Simulation summary

gas-phase dissociative ionization e⁻ + ZnCl(OEt) → Zn(OEt) + Cl⁺ + 2 e⁻ by PBE0-D3(BJ)//ωB97X-D3(BJ) (remark: not checked against measurements) -> thermodynamic threshold energy at 0 K 17.39 eV